Calculated properties

We ran r²SCAN on BaGa3Sn2 (space group P-3m1) and found that its formation enthalpy is -0.29 eV per atom.
When Be10ZnCdO12 (beryllium zinc cadmium oxide) (space group No. 1) is calculated with PBE+D3(BJ), the formation enthalpy is -2.40 eV per atom.
When a sheet of GeBiSbTe4 (space group R3m) (1 layer) is calculated with r²SCAN+rVV10 (remark: doubtful: it includes the strain energy of another functional's geometry), the formation enthalpy is -0.10 eV per atom.
When a free-standing 2D crystal of MgSbSe3 (space group No. 148) (1 layer) is calculated with PBE+D3(BJ), the formation enthalpy is -0.39 eV per atom.
When beta-Ga2O3 (space group C2/m) is calculated with GGA-PBE (remark: doubtful: it includes the strain energy of another functional's geometry), the formation enthalpy is -1.76 eV per atom. In the lab, it shows a formation enthalpy of -1080 kJ/mol (298 K).
We ran SevenNet-l3i5 (machine-learned potential) on NaLiTi4O8 (space group F-43m) and found that its formation enthalpy is -2.80 eV per atom.
When a free-standing 2D crystal of Pt2Se3Te (space group No. 156) (1 layer) is calculated with PBE+D3(BJ), the formation enthalpy is -0.26 eV per atom.
When SrSn4 intermetallic (space group No. 63) is calculated with GGA-PBEsol, the formation enthalpy is -0.39 eV per atom.